DFT (r2SCAN) gives Zn2PtTa4 [Immm] a formation energy from the elements of -0.15 eV/atom.

DFT (r2SCAN) predicts that Os2Sc3BaGe [P4/nmm] has a formation energy from the elements of -0.58 eV/atom.

hybrid DFT (HSE06) predicts that AgB3O5 [P212121] has a formation energy from the elements of -2.10 eV/atom.

DFT (r2SCAN) predicts that RuZrTe [P4/nmm] has a formation energy from the elements of -0.44 eV/atom.

DFT (r2SCAN) predicts that SnGaCo2Ge [P3m1] has a formation energy from the elements of 0.00 eV/atom.

DFT (r2SCAN) gives BiAgCu5Ca6P5 [P-62m] a formation energy from the elements of -0.89 eV/atom.

DFT (r2SCAN) predicts that Ti2Co3Ni3 [P-6m2] has a formation energy from the elements of -0.28 eV/atom.

r2SCAN+rVV10 predicts that TiIn2ZnO6 [R3] has a formation energy from the elements of -2.25 eV/atom.

DFT (r2SCAN) predicts that W4V8Hf7PtO48 [P1] has a formation energy from the elements of -2.77 eV/atom.

DFT (r2SCAN) predicts that IrSc3O6 [R-3] has a formation energy from the elements of -3.03 eV/atom.

DFT (r2SCAN) predicts that BeHoSi [P63/mmc] has a formation energy from the elements of -0.70 eV/atom.

DFT (r2SCAN) gives IrOs2FeMn2 [C2/m] a formation energy from the elements of -0.12 eV/atom.